First-principles data

We ran r²SCAN+rVV10 on the reaction SiMe3(NHSiMe3) → hmds* + H* (by N-H scission; SiMe3(NHSiMe3) = hexamethyldisilazane) on bare W(110) surface (surface cell area 1.13 nm²) and found that its dTS(N–H) of the bond cleaved in the reaction is 1.42 angstrom and its TS imaginary frequency (lower bound) is 1381 1/cm.
We ran r²SCAN+rVV10 on the etch step *NH + HBr(g) → Br (on 1 Al) + *NH-H (HBr splitting its H-Br bond; once the site has reacted with 1 HBr) on pristine AlN(10-10) (cell area 0.93 nm²) and found that its N-H distance at the transition state (a bond that the reaction forms) is 1.68 Å, its scissile Br–H bond length in the transition structure is 1.54 angstrom and its lower bound on the magnitude of the TS imaginary frequency is 239 1/cm.
We ran r²SCAN+rVV10 on the reaction NH2* + H* → NH3(g) (recombinative desorption) at two neighbouring top atoms (Ga-NH2 and Ga-H) on H-passivated Al0.25Ga0.75N(0001), except at the reaction site (3/4 ML H, 1.04 nm² supercell) (remark: one random arrangement of the alloy; the surface rearranged as it relaxed) and found that its transition-state interatomic distance of the N–H bond made in the reaction is 1.43 angstrom, its d(Ga–H) at the TS (bond cleaved) is 1.81 angstrom, its d(Ga–N) at the TS (bond cleaved) is 1.93 angstrom and its lower bound on ν_imag at the transition state is 1192 1/cm.
We ran r²SCAN+rVV10 on the reaction NH2* + H* → NH3(g) (recombinative desorption) at two neighbouring top atoms (In-NH2 and Ga-H) on otherwise H-covered GaN(0001) (H on three top atoms in four, 1.05 nm² cell) (remark: the surface rearranged as it relaxed) and found that its transition-state interatomic distance of the N–H bond made in the reaction is 1.50 angstrom, its d(Ga–H) at the TS (bond cleaved) is 1.84 angstrom, its d(In–N) at the TS (bond cleaved) is 3.48 angstrom and its lower bound on ν_imag at the transition state is 1358 1/cm.
We ran r²SCAN+rVV10 on the etch step *NH2 + *NH → *N + NH3(g) (NH3 forming from NH2 and a neighbouring NH; once the site has reacted with 3 HF) on bare TiN(100) (1.16 nm² cell) and found that its r(N-H) at the TS, bond formed is 1.38 angstrom, its r(N-H) at the TS, bond broken is 1.20 angstrom, its N-Ti distance at the transition state, a bond that the reaction breaks, shorter of two is 2.13 angstrom, its N-Ti distance at the transition state, a bond that the reaction breaks, longer of two is 2.80 angstrom and its minimum possible magnitude of the TS imaginary frequency is 1046 1/cm.
We ran r²SCAN+rVV10 on the reaction O-SiH(NMe2)2* + NH2 → O-Si(NMe2)2* + NH3 (hydrogen abstraction by a radical; following O-H* + SiH(NMe2)3 → O-SiH(NMe2)2* + HNMe2; the grafted Si is bonded to one O of the surface) on hydroxylated α-cristobalite SiO2(101) (single silanols, 4.9 OH/nm²) (cell area 1.63 nm²) and found that its TS bond length of the new N-H bond is 1.62 angstrom, its TS bond length of the scissile Si-H bond is 1.57 angstrom and its lower bound on the magnitude of the TS imaginary frequency is 249 1/cm.